Computed values

With ωB97X-D3(BJ), we obtain for gaseous SbO(OH)2 (name: dihydroxooxoantimony) a Hirshfeld spin population on each hydroxo ligand of 0.02.